First-principles data

crystal & case & theory & remark & thermodynamically stable charge state over the entire 4H-SiC band gap [e] \\
\hline
Si dangling bond (backed by two C and one N) with Al substituted for the Si, near the interface of nitrided SiO$_{2}$ on 4H-SiC(11$\bar{2}$0) & depth 0.7 Å in 4H-SiC, interface 2 & hybrid DFT (HSE06) & one site in one model; shallow levels aren't counted & 0.00 \\